## clean (0001) surface of ruthenium, C atom (in C5O5W; bonded to O and W; one of 3 alike) of the adsorbed product of the step W(CO)6 → W(CO)5* + CO*, adsorbate coverage of 0.99 per nm²
r²SCAN ΔSCF on r²SCAN+rVV10 geometries results
remark: its lab check passed, but had no case like this; the product may have lower forms
C 1s binding energy (referenced to the Fermi level, calibrated to one measured line): 285.89 eV

## bare Co(0001), C atom (bonded to 3 H and Al) of intact adsorbed AlMe2Cl, coverage 1.19 per nm²
PBEsol ΔSCF on r²SCAN+rVV10 geometries results
remark: its lab check passed, but had no case like this; partly dissociated, with a bond stretched by over 18%; at best metastable, as a reacted form is lower; the hole is probably overscreened in this small cell
C 1s binding energy (referenced to the Fermi level, calibrated to one measured line): 283.59 eV

## bare (110) face of In0.5Ga0.5As, C atom (bonded to H, O and 2 C) of intact adsorbed iPrOH, adsorbate coverage of 0.69 per nm²
HSE06 ΔSCF on r²SCAN+rVV10 geometries results
remark: its lab check passed, but had no case like this; the alloy is an ordered stand-in
C 1s binding energy (referenced to the vacuum level of the adsorbate-free surface, calibrated to one measured line): 291.93 eV

## clean (111) surface of platinum, C atom (bonded to N and 2 C, and to Pt of the surface) of intact adsorbed aniline, adsorbate coverage of 0.94 per nm²
r²SCAN ΔSCF on r²SCAN+rVV10 geometries results
remark: its lab check passed, but had no case like this
C 1s binding energy (referenced to the Fermi level, calibrated to one measured line): 285.54 eV

## clean (110) surface of molybdenum, C atom (bonded to H and 2 C, and to Mo of the surface) of intact adsorbed HfCp(NMe2)3, adsorbate coverage of 0.89 per nm²
RPBE ΔSCF on r²SCAN+rVV10 geometries results
remark: its lab check passed, but had no case like this; partly dissociated, with a bond stretched by over 18%
C 1s binding energy (referenced to the Fermi level, calibrated to one measured line): 284.17 eV

## bare (100) face of TiN, C atom (bonded to 2 H and 2 C) of intact adsorbed Si(nPr)(OMe)3, adsorbate coverage of 0.56 per nm²
RPBE ΔSCF on r²SCAN+rVV10 geometries results
remark: its lab check passed, but had no case like this; the hole is probably overscreened in this small cell
C 1s binding energy (referenced to the Fermi level, calibrated to one measured line): 286.06 eV

## clean (111) surface of aluminum, C atom (in C6H18N3Sn; bonded to 3 H and N; one of 6 alike) of reacted Sn(NMe2)4 (split into C6H18N3Sn (on Al) and C2H6N (on Al)), adsorbate coverage of 0.91 per nm²
PBEsol ΔSCF on r²SCAN+rVV10 geometries results
remark: its lab check passed, but had no case like this; other products may be lower
C 1s binding energy (referenced to the Fermi level, calibrated to one measured line): 285.40 eV

## α-cristobalite SiO2(101) with 4.9 single silanols per nm², C atom (in C10H10O3Sc; bonded to H, 2 C and Sc; C-C 1.47 to 1.52 Å, C-Sc 2.31 Å) of the adsorbed product of the step O-Sc(C5H5)2* + O3 → O-Sc(C5H5)(C5H5O3)* (earlier: ScCp3 binds at O-H and loses Cp as CpH), coverage 0.61 per nm²
r²SCAN ΔSCF on r²SCAN+rVV10 geometries results
remark: its lab check passed, but had no case like this; the product may have lower forms
C 1s binding energy (referenced to the vacuum level of the adsorbate-free surface, calibrated to one measured line): 288.97 eV